First-principles data

According to DFT (PBEsol), an ordered HfAs0.5P0.5(11-20) slab in P6_3/mmc, hexagonal (slab thickness = 3.7 Å) has a vacuum work function of 4.68 eV.

According to vdW-DF2, a CrMnAl2(110) slab in P4mm, tetragonal (slab thickness = 10.2 Å) (remark: doubtful: it includes the strain energy of another functional's geometry) has a surface energy σ of 1.42 J/m^2.

At the SCAN+rVV10 level, a Sb dopant on a Te site (SbTe) (next to 1 Ag and 2 In) in AgIn5Te8 in P-42m, tetragonal (1 out of 16) (remark: doubtful: it includes the strain energy of another functional's geometry) shows an energy of substitution of 1.07 eV.

According to PBEsol+DMFT, a ScMnRuSi2(100) slab in I-4m2, tetragonal (slab thickness = 7.7 Å) has a largest long-lived d-shell local moment in the paramagnetic state of 3.453 Bohr magnetons and a max. d-shell μ_inst of 3.604 Bohr magnetons.

At the r²SCAN+SOC level, alpha-aluminium shows a density of states within about 0.4 eV of the Fermi energy of 0.357 states/eV per atom.

At the HSE06 hybrid DFT level, an In dopant on an Al site (InAl) in CsCl-type cobalt monoaluminide (1 out of 16) shows an energy of substitution of 2.46 eV.

According to HSE06 hybrid DFT, the (0001) surface of Ca4Pt3 in R-3m (7.9 Å film) has a vacuum work function of 2.47 eV.

At the DFT-LDA level, a neutral missing Ga atom (VGa) (site 3 of 4) in ordered Ga0.5Al0.5P0.875As0.125 in R3m, rhombohedral (supercell size: 48 atoms) (remark: doubtful) shows a total spin moment ms of the cell of 0.996 Bohr magnetons.

According to r2SCAN meta-GGA, an In8Al(100) slab in I4/mmm, tetragonal (slab thickness = 20.3 Å) has a surface energy σ of 0.41 J/m^2.

According to r²SCAN+rVV10, an ordered Mg0.4Cd0.6Se0.4Te0.6(010) slab in Imm2, orthorhombic (slab thickness = 6.7 Å) has an ionization potential (IP) of 5.71 eV.

At the DFT-LDA level, Nb10CuRh in C2/m, monoclinic (remark: doubtful: it includes the strain energy of another functional's geometry) shows a ΔE_mix vs. Cmmm Nb5Rh and Cmmm Nb5Cu of 3.097 meV per atom.

According to DFT (PBEsol), ordered Mg0.25Hg0.75S0.75Se0.25 in R3m, rhombohedral has a theoretical E_LUMO − E_HOMO of 0.000 eV.